* amorphous Ga-Zn oxide (Ga:Zn = 2:1), O atom (of a hydroxyl; neighbours Ga at 1.88 Å (which has 5 O), Zn at 1.90 Å (4 O); H at 0.989 Å; 0.99 Å from the defect) at interstitial H (charge +1; as a hydroxyl; nearest metals Ga at 2.4 Å, Zn at 2.5 Å, Zn at 2.6 Å, Ga at 2.7 Å and Ga at 3.0 Å), 1 eV broadening, energy scale calibrated to ZnO's measured peak: r2SCAN with a full core hole (remark: such values missed their lab check; a learned potential made the glass; includes a lasting rearrangement of the glass) onset of the O K-edge absorption (where the cross-section reaches 0.25 Mb) 533.44 eV, centroid of the O K-edge absorption (over 528 to 548 eV) 540.11 eV, peak energy of the O K-edge absorption (1st of 2 peaks) 539.4 eV, peak energy of the O K-edge absorption (2nd of 2 peaks) 542.5 eV
* amorphous oxide of Ga and Zn in the atomic ratio 5:1, O atom (neighbours Ga at 1.82 Å (which has 4 O), Ga at 1.84 Å (4 O), Zn at 2.00 Å (4 O)), quenched structure 7, no defects, broadening of 1 eV, energy axis shifted so the ZnO peak matches experiment: r2SCAN with half a core hole (remark: such values missed their lab check; a learned potential made the glass) onset of the O K-edge absorption (where the cross-section reaches 0.25 Mb) 532.94 eV, centroid of the O K-edge absorption (over 528 to 548 eV) 539.12 eV, peak energy of the O K-edge absorption (1st of 2 peaks) 536.1 eV, peak energy of the O K-edge absorption (2nd of 2 peaks) 539.1 eV